Calculated properties

intermetallic Ba$_2$Pd$_5$Sn$_3$ in Ibam by r2SCAN meta-GGA → number of electrons in occupied 5p states per Sn atom 2.9, occupied Sn 5p band center relative to the Fermi level -2.79 eV
erbium rhodium boride (ErRhB$_4$) in Pbam by r2SCAN meta-GGA → number of electrons in occupied 5d states per Er atom 2.0, occupied Er 5d band center relative to the Fermi level -4.60 eV, number of electrons in occupied 4d states per Rh atom 7.9, occupied Rh 4d band center relative to the Fermi level -3.98 eV, number of electrons in occupied 2p states per B atom 2.5, occupied B 2p band center relative to the Fermi level -4.94 eV
radium zinc niobium oxide (Ra$_3$ZnNb$_2$O$_9$) in P-3m1 by r2SCAN meta-GGA → number of electrons in occupied 3d states per Zn atom 10, Zn 3d-band center vs. VBM (occupied states) -4.46 eV, number of electrons in occupied 4d states per Nb atom 2.6, Nb 4d-band center vs. VBM (occupied states) -3.10 eV, number of electrons in occupied 2p states per O atom 5.1, O 2p-band center vs. VBM (occupied states) -1.74 eV
SrAg2MnV2O8 in C2/c by r2SCAN+U → number of electrons in occupied 4d states per Ag atom 9.9, Ag 4d-band center vs. VBM (occupied states) -2.36 eV, number of electrons in occupied 3d states per Mn atom 5.1, Mn 3d-band center vs. VBM (occupied states) -2.52 eV, number of electrons in occupied 3d states per V atom 3.0, V 3d-band center vs. VBM (occupied states) -4.62 eV
Mn7GaN2 in P4/mmm by r2SCAN meta-GGA → number of electrons in occupied 3d states per Mn atom 5.6, occupied Mn 3d band center relative to the Fermi level -3.42 eV, number of electrons in occupied 4s states per Ga atom 1.4, occupied Ga 4s band center relative to the Fermi level -7.37 eV, number of electrons in occupied 4p states per Ga atom 2.9, occupied Ga 4p band center relative to the Fermi level -3.38 eV
intermetallic CaCu$_5$In in R-3m by r2SCAN meta-GGA → number of electrons in occupied 3d states per Cu atom 9.8, occupied Cu 3d band center relative to the Fermi level -3.10 eV, number of electrons in occupied 5s states per In atom 1.5, occupied In 5s band center relative to the Fermi level -5.90 eV, number of electrons in occupied 5p states per In atom 2.9, occupied In 5p band center relative to the Fermi level -2.88 eV
SrCaAg2 in P4/mmm by r2SCAN meta-GGA → number of electrons in occupied 4d states per Ag atom 9.9, occupied Ag 4d band center relative to the Fermi level -5.02 eV
IrGaAl in Pnma by r2SCAN meta-GGA → number of electrons in occupied 5d states per Ir atom 8.1, occupied Ir 5d band center relative to the Fermi level -3.27 eV, number of electrons in occupied 4s states per Ga atom 1.0, occupied Ga 4s band center relative to the Fermi level -7.60 eV, number of electrons in occupied 4p states per Ga atom 2.2, occupied Ga 4p band center relative to the Fermi level -4.65 eV
copper gold germanide (Cu$_4$Au$_5$Ge) in P4/mmm by r2SCAN meta-GGA → number of electrons in occupied 4p states per Ge atom 2.6, occupied Ge 4p band center relative to the Fermi level -4.05 eV
As$_3$Cu$_2$Mg$_3$O$_{12}$ in C2/c by r2SCAN+U → number of electrons in occupied 2p states per O atom 5.1, O 2p-band center vs. VBM (occupied states) -3.98 eV
intermetallic YNiCu in P-6m2 by r2SCAN meta-GGA → number of electrons in occupied 4d states per Y atom 2.2, occupied Y 4d band center relative to the Fermi level -2.53 eV, number of electrons in occupied 3d states per Ni atom 9.0, occupied Ni 3d band center relative to the Fermi level -1.67 eV, number of electrons in occupied 3d states per Cu atom 9.7, occupied Cu 3d band center relative to the Fermi level -3.42 eV
rubidium silver hafnium telluride (RbAgHfTe$_3$) in P2$_1$/m by r2SCAN+rVV10 → number of electrons in occupied 4p states per Rb atom 6.0, Rb 4p-band center vs. VBM (occupied states) -11.78 eV, number of electrons in occupied 4d states per Ag atom 9.9, Ag 4d-band center vs. VBM (occupied states) -4.68 eV, number of electrons in occupied 5d states per Hf atom 2.8, number of electrons in occupied 5s states per Te atom 1.8
calcium carbide (CaC$_2$) in R-3m by r2SCAN meta-GGA → number of electrons in occupied 2p states per C atom 3.3, C 2p-band center vs. VBM (occupied states) -2.04 eV
intermetallic W$_3$Mo$_4$Cr in P4/mmm by r2SCAN meta-GGA → number of electrons in occupied 5d states per W atom 4.8, occupied W 5d band center relative to the Fermi level -3.10 eV, number of electrons in occupied 4d states per Mo atom 5.2, occupied Mo 4d band center relative to the Fermi level -3.01 eV, number of electrons in occupied 3d states per Cr atom 5.1, occupied Cr 3d band center relative to the Fermi level -2.23 eV
PbCeBr6 in R-3 by r2SCAN+rVV10 → number of electrons in occupied 6s states per Pb atom 2.0, Pb 6s-band center vs. VBM (occupied states) -6.34 eV, number of electrons in occupied 6p states per Pb atom 1.3, number of electrons in occupied 5d states per Ce atom 2.0, number of electrons in occupied 4f states per Ce atom 1.0, Ce 4f-band center vs. VBM (occupied states) -0.90 eV
tin niobium selenide (SnNb$_3$Se$_6$) in P6$_3$22 by r2SCAN meta-GGA → number of electrons in occupied 5s states per Sn atom 1.9, occupied Sn 5s band center relative to the Fermi level -6.13 eV, number of electrons in occupied 5p states per Sn atom 1.7, number of electrons in occupied 4d states per Nb atom 4.2, occupied Nb 4d band center relative to the Fermi level -2.58 eV, number of electrons in occupied 4p states per Se atom 4.4
potassium zinc nickel fluoride (K$_3$ZnNi$_2$F$_9$) in P4/mmm by r2SCAN+U → number of electrons in occupied 2p states per F atom 5.8, F 2p-band center vs. VBM (occupied states) -2.87 eV
intermetallic ZrWAl in Imma by r2SCAN meta-GGA → number of electrons in occupied 4d states per Zr atom 3.0, occupied Zr 4d band center relative to the Fermi level -1.75 eV, number of electrons in occupied 5d states per W atom 5.1, occupied W 5d band center relative to the Fermi level -2.18 eV, number of electrons in occupied 3p states per Al atom 2.4, occupied Al 3p band center relative to the Fermi level -3.07 eV
intermetallic La$_2$RhPd$_3$Sn$_4$ in P-4m2 by r2SCAN meta-GGA → number of electrons in occupied 5d states per La atom 2.0, occupied La 5d band center relative to the Fermi level -2.24 eV, number of electrons in occupied 4f states per La atom 0.2, occupied La 4f band center relative to the Fermi level -1.71 eV, number of electrons in occupied 4d states per Rh atom 8.5, occupied Rh 4d band center relative to the Fermi level -2.25 eV
C$_{28}$H$_{46}$Pb in P-1 by r2SCAN+rVV10 → number of electrons in occupied 6s states per Pb atom 2.0, Pb 6s-band center vs. VBM (occupied states) -6.43 eV, number of electrons in occupied 6p states per Pb atom 1.3, Pb 6p-band center vs. VBM (occupied states) -1.79 eV, number of electrons in occupied 2p states per C atom 3.2, C 2p-band center vs. VBM (occupied states) -5.48 eV
intermetallic HfZrCu in Cmcm by r2SCAN meta-GGA → number of electrons in occupied 5d states per Hf atom 3.1, occupied Hf 5d band center relative to the Fermi level -1.79 eV, number of electrons in occupied 4d states per Zr atom 3.2, occupied Zr 4d band center relative to the Fermi level -1.80 eV, number of electrons in occupied 3d states per Cu atom 9.7, occupied Cu 3d band center relative to the Fermi level -3.52 eV
intermetallic CaLaRhCu in Amm2 by r2SCAN meta-GGA → number of electrons in occupied 3d states per Cu atom 9.7, occupied Cu 3d band center relative to the Fermi level -3.12 eV
intermetallic YPd$_7$Ga$_2$ in I4/mmm by r2SCAN meta-GGA → number of electrons in occupied 4d states per Y atom 1.9, occupied Y 4d band center relative to the Fermi level -2.84 eV, number of electrons in occupied 4d states per Pd atom 9.3, occupied Pd 4d band center relative to the Fermi level -2.85 eV, number of electrons in occupied 4s states per Ga atom 1.2, occupied Ga 4s band center relative to the Fermi level -7.10 eV
RbAcSiO4 in P21/m by r2SCAN meta-GGA → number of electrons in occupied 3p states per Si atom 0.9, Si 3p-band center vs. VBM (occupied states) -3.22 eV, number of electrons in occupied 2p states per O atom 5.0, O 2p-band center vs. VBM (occupied states) -1.67 eV
La2AgN in Cmcm by r2SCAN meta-GGA → number of electrons in occupied 5d states per La atom 1.9, occupied La 5d band center relative to the Fermi level -2.09 eV, number of electrons in occupied 4f states per La atom 0.2, occupied La 4f band center relative to the Fermi level -2.13 eV, number of electrons in occupied 4d states per Ag atom 9.8, occupied Ag 4d band center relative to the Fermi level -5.12 eV
IrHCl4 in C2/c by r2SCAN+rVV10 → number of electrons in occupied 5d states per Ir atom 7.4, Ir 5d-band center vs. VBM (occupied states) -2.40 eV, number of electrons in occupied 1s states per H atom 0.5, H 1s-band center vs. VBM (occupied states) -6.83 eV, number of electrons in occupied 3p states per Cl atom 5.3, Cl 3p-band center vs. VBM (occupied states) -3.64 eV
CrITe$_2$ in C2/m by r2SCAN+rVV10 → number of electrons in occupied 3d states per Cr atom 4.8, Cr 3d-band center vs. VBM (occupied states) -2.13 eV, number of electrons in occupied 5s states per Te atom 1.9, Te 5s-band center vs. VBM (occupied states) -11.24 eV, number of electrons in occupied 5p states per Te atom 4.2, Te 5p-band center vs. VBM (occupied states) -2.92 eV
NiGa2MoO6 in C2/c by r2SCAN+U → number of electrons in occupied 3d states per Ni atom 8.2, Ni 3d-band center vs. VBM (occupied states) -3.06 eV, number of electrons in occupied 4s states per Ga atom 0.5, Ga 4s-band center vs. VBM (occupied states) -6.92 eV, number of electrons in occupied 4p states per Ga atom 0.7, Ga 4p-band center vs. VBM (occupied states) -4.85 eV
protactinium vanadium cobalt hydride (PaVCo$_2$H$_6$) in R-3m by r2SCAN meta-GGA → number of electrons in occupied 6d states per Pa atom 3.1, occupied Pa 6d band center relative to the Fermi level -4.78 eV, number of electrons in occupied 5f states per Pa atom 1.8, occupied Pa 5f band center relative to the Fermi level -1.85 eV, number of electrons in occupied 3d states per V atom 3.9, occupied V 3d band center relative to the Fermi level -2.46 eV
cobalt iron sulfide (CoFeS$_2$) in Aem2 by r2SCAN+rVV10 → number of electrons in occupied 3d states per Co atom 7.6, Co 3d-band center vs. VBM (occupied states) -2.23 eV, number of electrons in occupied 3d states per Fe atom 6.5, Fe 3d-band center vs. VBM (occupied states) -3.30 eV, number of electrons in occupied 3p states per S atom 4.7, S 3p-band center vs. VBM (occupied states) -4.03 eV
CmCoH$_6$ in R-3m by r2SCAN meta-GGA → number of electrons in occupied 6d states per curium atom 1.9, occupied Cm 6d band center relative to the VBM -3.79 eV, number of electrons in occupied 5f states per curium atom 7.1, occupied Cm 5f band center relative to the VBM -2.74 eV, number of electrons in occupied 3d states per Co atom 7.9, Co 3d-band center vs. VBM (occupied states) -1.67 eV
yttrium bismuth oxide (Y$_2$BiO$_2$) in I4/mmm by r2SCAN meta-GGA → number of electrons in occupied 2p states per O atom 4.9, occupied O 2p band center relative to the Fermi level -4.83 eV